Computed values

ordered MgGa₁.₅Al₁.₅ [#47]; r2SCAN meta-GGA; ε2 at 3 eV excluding the intraband (Drude) term 8.6; ε2 at 5 eV excluding the intraband (Drude) term 1.6